Computed values

When Al5Ga in Cmmm (on the lattice of Al5Si) is calculated with hybrid DFT (HSE06), the calculated bandgap energy is 0.0 eV.

We ran hybrid DFT (HSE06) on Nb2P3 in P-6m2 and found that its calculated bandgap energy is 0.0 eV.

When Hf2VS2Se3Te in Cm is calculated with HISS, the calculated bandgap energy is 0.0 eV.

We ran HISS+SOC on CdGa2Te2Se2 in C2 and found that its calculated bandgap energy is 2.1 eV.